DFT results

1. Pd$_{3}$Li in Pm-3m, #221, Pb-for-Li substitution, on 1 of 8 sublattice sites: MS2 density of states within about 0.4 eV of the Fermi energy 0.785 states/eV per atom
2. ScCu$_{2}$ in I4/mmm, #139, Li-for-Cu substitution, on 1 of 18 sublattice sites: r²SCAN density of states within about 0.4 eV of the Fermi energy 0.374 states/eV per atom
3. MnCo4Ni3 in P-4m2, Fe substituting for Co (site 3 of 3), 25% Fe: SCAN density of states within about 0.4 eV of the Fermi energy 0.779 states/eV per atom, spin polarisation of the electronic states near the Fermi level -55.90 %, net spin magnetic moment per cell 13.21 Bohr magnetons, largest local spin magnetic moment μ$_{spin}$ 3.442 Bohr magnetons
4. Au2Na in Fd-3m: r²SCAN density of states within about 0.4 eV of the Fermi energy 0.252 states/eV per atom